## monoclinic ZrO$_2$(-111) hydroxylated to 4.5 bridged OH groups/nm², surface Zr atom (bonded to 6 O, and to O of the adsorbate; 1.7 Å below the adsorbate-free surface's top heavy atom) beside reacted CF3COOH (split into C2F3O2 (on Zr) and H (on O)), adsorption density 0.75 nm⁻²
HSE06 ΔSCF on r2SCAN+rVV10 geometries results
remark: its lab check passed, but had no case like this; other products may be lower; less sure for a transition metal in a compound
core-level Zr 3d5/2 binding-energy shift (relative to the substrate's own line): 0.22 eV